First-principles data

| compound | case | method | remark | result |
|---|---|---|---|---|
| aqueous cleavage of the Ti-N bond of Ti(OOH)(OH)2-NHTi(OH)3 (a cluster model of titanium nitride in peroxide) by HF2⁻ | 1 M etchant, 3 more waters treated explicitly, bond from the metal to the incoming group forms first | LC-ωPBE-D3(BJ)/SMD//B3LYP-D4 | this method missed its lab check; a structure keeps a stray imaginary mode; rough, as its top isn't a saddle; the metal has fewer neighbors than in many solids, so may react far more easily than its film; the metal may hold too few waters; ωB97M-V's barriers on metals are below measured ones; forms with a further bridge, which can be much lower, were left out | overall free-energy barrier ΔG‡ (25 °C, largest climb from the reactants or any earlier minimum) 27.3 kJ/mol; lg(k/s⁻¹) per bond from Eyring theory at 25 °C and c(etchant) = 1 mol/L 8.0 |
| Zr(OH)$_{3}$–OZr(OH)$_{3}$ + H2O (aqueous Zr–O cleavage, ZrO$_{2}$ cluster model) | no further explicit waters, etchant at 1 mol/L, hydrolysis | r2SCAN-D4/SMD//B3LYP-D4 | this method missed its lab check; the metal has fewer neighbors than in many solids, so may react far more easily than its film; the metal may hold too few waters; ωB97M-V's barriers on metals are below measured ones; forms with a further bridge, which can be much lower, were left out | overall free-energy barrier ΔG‡ (25 °C, largest climb from the reactants or any earlier minimum) 53.9 kJ/mol; log10 of the per-bond transition state theory rate in s⁻¹ at 25 °C in pure H2O 3.4 |
| H$_{3}$O⁺-assisted cleavage of the In–O bond by HF in water for the In(OH)$_{2}$(H$_{2}$O)-OIn(OH)$_{2}$(H$_{2}$O) cluster model of In$_{2}$O$_{3}$ | reactants plus 3 explicit H2O, preformed etchant complex conc. 1 M, incoming group attaches to the metal first | r2SCAN-D4/SMD//B3LYP-D4 | this method missed its lab check; a structure keeps a stray imaginary mode; the metal has fewer neighbors than in many solids, so may react far more easily than its film; the metal may hold too few waters; ωB97M-V's barriers on metals are below measured ones; forms with a further bridge, which can be much lower, were left out | overall free-energy barrier ΔG‡ (25 °C, largest climb from the reactants or any earlier minimum) 45.1 kJ/mol; decadic logarithm of the Eyring–Polanyi rate per bond in s⁻¹ at 25 °C with the pre-formed etchant complex at 1 mol dm⁻³ 4.9 |
| oxidation of the Si-Si bond in the silicon cluster model SiH(OH)$_{2}$-SiH$_{3}$ by H$_{2}$SO$_{5}$ in aqueous solution | 3 extra explicit H2O, preassociated etchant at 1 mol/L, concerted oxidation | ωB97M-V/C-PCM//B3LYP-D4 | this method missed its lab check | overall free-energy barrier ΔG‡ (25 °C, largest climb from the reactants or any earlier minimum) 79.6 kJ/mol; decadic logarithm of the Eyring–Polanyi rate per bond in s⁻¹ at 25 °C with the pre-formed etchant complex at 1 mol dm⁻³ -1.1 |
| the aqueous cleavage of the Si-O bond of Si(C2H5)(CH3)2-OSiH3 (a cluster model of a silylated oxide or low-k film) by HF | 3 further explicit waters, etchant at 1 mol/L, direct path with no adduct | PBE0-D3(BJ)/SMD//B3LYP-D4 | this method missed its lab check | overall free-energy barrier ΔG‡ (25 °C, largest climb from the reactants or any earlier minimum) 109.9 kJ/mol; lg(k/s⁻¹) per bond from Eyring theory at 25 °C and c(etchant) = 1 mol/L -6.5 |
| the aqueous cleavage of the Y-O bond of Y(OH)2(H2O)-OY(OH)2(H2O) (a cluster model of Y2O3) by HCl | 3 further explicit waters, etchant at 1 mol/L, its parts already together, an alternative to the lowest path found, a path on which the metal first binds the new group | ωB97M-V/C-PCM//B3LYP-D4 | this method missed its lab check; the metal has fewer neighbors than in many solids, so may react far more easily than its film; the metal may hold too few waters; ωB97M-V's barriers on metals are below measured ones; forms with a further bridge, which can be much lower, were left out | overall free-energy barrier ΔG‡ (25 °C, largest climb from the reactants or any earlier minimum) 82.9 kJ/mol |
| Si nitride Si-N scission by H$_{3}$PO$_{4}$ (SiF$_{3}$-NHSi(NH$_{2}$)$_{3}$ cluster, aqueous phase) | 3 additional explicit water molecules, 1 M etchant, associative pathway, not the lowest path found | LC-ωPBE-D3(BJ)/SMD//B3LYP-D4 | this method missed its lab check; ωB97M-V's Si-N barriers are far below those from measured etch rates | overall free-energy barrier ΔG‡ (25 °C, largest climb from the reactants or any earlier minimum) 42.7 kJ/mol |
| aqueous reaction Si(NH$_{2}$)(OH)$_{2}$-N(SiH$_{3}$)$_{2}$ + HF + HCl (Si–N cleavage, silicon nitride cluster model) | explicit solvation by 3 extra waters, 1 molar etchant in preassociated form, associative channel | r2SCAN-D4/SMD//B3LYP-D4 | this method missed its lab check; probably overstates the barrier, as another protonated group would leave first; ωB97M-V's Si-N barriers are far below those from measured etch rates | overall free-energy barrier ΔG‡ (25 °C, largest climb from the reactants or any earlier minimum) 19.3 kJ/mol; decadic logarithm of the Eyring–Polanyi rate per bond in s⁻¹ at 25 °C with the pre-formed etchant complex at 1 mol dm⁻³ 9.4 |